Calculated properties

formula  symmetry  system  method  remark  elastic constant C11 [GPa]  elastic constant C12 [GPa]  elastic constant C13 [GPa]  elastic constant C33 [GPa]  elastic constant C44 [GPa]
tetragonal Al2Mo  No. 139  lattice fixed to that of CoAl2  HSE  doubtful: differences from other cells or methods may come from unequal k-meshes, smearings or other settings  197.0  473.4  269.2  430.7  132.7
NaLiZnTe2  I-4m2  -  r²SCAN  doubtful: the cell is unstable against strain in DFT  62.07  4.51  9.13  53.97  -42.87